Computed values

Compound & Symmetry & System & Functional & Work function φ [eV] \\
\hline
CuBi & Pmma & sheet, 2 layers & r²SCAN+D4+SOC & 3.82 \\
Cu5Pd6V & No. 65 & (010) slab, film thickness 11.7 Å & optPBE-vdW & 4.87 \\
Hf3Mn4Ta & No. 123 & (110) slab, film thickness 10.9 Å & PBEsol & 4.46 \\
Ta2Se & P4/nmm & sheet, 1 layer & LDA & 3.95 \\